Calculated properties

Crystal & Symmetry & Theory & Remark & Enthalpy of mixing ΔH$_{mix}$ from the Pnma end members ZrMoSi and ZrMoGe [meV atom⁻¹] \\
\hline
monoclinic GeMo$_2$SiZr$_2$ & P2$_1$/m & HSE06 & doubtful: it includes the strain energy of another functional's geometry & -0.689 \\